Calculated properties

Task: estimate the DFT (r2SCAN) result for a neutral Se-on-S antisite defect (site 2 of 3) in trigonal TiMoS3Se in P3m1 (24-site supercell) (remark: doubtful).
Answer: density of states within about 0.4 eV of the Fermi level 0.273 states/eV per atom